Calculated properties

| formula | system | method | remark | result |
|---|---|---|---|---|
| Si0.5Ge0.5(100)-(2×1), with one H on each dimer atom | reaction Si-H* + MgCp2 → Si-Mg(C5H5)* + CpH (ligand exchange on a hydrogen-ended surface), 1.22 nm² cell | rev-vdW-DF2//r2SCAN+rVV10 | not checked against measurements; one random arrangement of the alloy | activation barrier relative to the adsorbed state 1.15 eV; transition state energy with respect to the isolated reactants 0.71 eV; reverse barrier height with respect to the products in their adsorbed state 0.52 eV; overall energy barrier including desorption (largest rise from any state to a later one) 1.15 eV |
| α-cristobalite SiO2(101) terminated by 4.9 non-geminal single silanol groups per nm² | reaction O-H* + MnCp2 → O-Mn(C5H5)* + CpH (first ligand exchange), 1.63 nm² slab cell | RPBE//r2SCAN+rVV10 | r2SCAN+rVV10 missed its lab check on barriers; a spin crossing wasn't calculated | activation barrier relative to the adsorbed state 1.23 eV; transition state energy with respect to the isolated reactants 0.72 eV; reverse barrier height with respect to the products in their adsorbed state 0.70 eV; overall energy barrier including desorption (largest rise from any state to a later one) 1.23 eV |
| β-Si3N4(0001) slab with 6.0 NH2 and 6.0 NH surface sites per nm² | reaction N-H* + Ge(NMe2)4 → N-Ge(NMe2)3* + HNMe2 (first ligand exchange), periodic cell with a 1.50 nm² cross section | r2SCAN+rVV10 | this method missed its lab check on barriers | energy barrier relative to the adsorbed reactants 1.91 eV; E_TS relative to the separated reactants 1.15 eV; back-reaction barrier from the surface-bound products 1.93 eV; overall energy barrier including desorption (largest rise from any state to a subsequent one) 1.91 eV |
| La2Si2O7 (amorphous) | reaction Si-O + HF → Si-F + H-O of one molecule with one Si-O bond, one site selected for a low-lying product, d(Si–O) = 1.64 Å, attacked Si with 4 O neighbors, leaving O with 1 Si and 2 La, ∠ at O = 96° and 108° from this bond | r2SCAN on r2SCAN+rVV10 geometries | barely checked against measurements; a learned potential made the glass; other bonds change too; probably about 0.2 eV too low, to judge by coupled cluster on molecules; the search is unsure in glasses with a metal; the highest of 2 saddles; includes the molecule's move from another atom, where it may react more easily; a higher saddle may lie on the way | barrier height from the molecule's lowest-energy configuration adjacent to the bond 1.10 eV |
| unpassivated InP(110) surface | reaction N2H4 → NHNH2* + H* (dissociative adsorption), 1.47 nm² slab cell | HSE06-D3(BJ)//r2SCAN+rVV10 | r2SCAN+rVV10 missed its lab check on barriers | activation barrier relative to the adsorbed state 1.66 eV; transition state energy with respect to the isolated reactants 0.31 eV; activation energy for the back reaction 0.92 eV |
| Cl-terminated Si(100)-(2×1), one Cl per dimer atom | etch step (*Ge)2(*GeCl)SiCl + Cl(g) → (*Ge)(*GeCl)SiCl2 + *Ge• (Cl• breaking the Si-Ge back bond, from the Si side; Ge in place of three of the site's Si neighbours), lateral cell area of 1.18 nm² | r2SCAN+rVV10 | this method missed its lab check on barriers; a structure isn't fully relaxed; its electronic state is in doubt; semilocal DFT tends to lower or remove radicals' barriers; the saddle covers only part of the step; the saddle may be that of another motion | forward barrier measured from an intermediate 0.36 eV |
| hydroxylated monoclinic-phase ZrO2 (-111), bridging OH site density 4.5 per nm² | reaction O-H* + ZrBr4 → O-ZrBr3* + HBr (first ligand exchange), 1.33 nm² slab cell | r2SCAN+rVV10 | this method missed its lab check on barriers | activation barrier relative to the adsorbed state 0.79 eV; transition state energy with respect to the isolated reactants -2.33 eV; reverse activation energy from an intermediate 1.00 eV; overall energy barrier including desorption (largest rise from any state to a later one) 1.40 eV |
| sixfold-coordinated site on the α-AlF3 (01-12) surface | ligand transfer F* + Ga(NMe2)3 → NMe2* + GaF(NMe2)2, which hands NMe2 to a top Al atom (originally bonded to 6 F), lateral cell area of 1.92 nm² | ωB97M-V//r2SCAN+rVV10 | r2SCAN+rVV10 missed its lab check on barriers; the saddle may be that of another motion | activation barrier relative to the adsorbed state 1.94 eV; TS energy relative to separated reactants -1.51 eV; energy barrier of the back reaction from the adsorbed products 0.85 eV; overall barrier including desorption (largest rise from any state to a later one) 3.95 eV |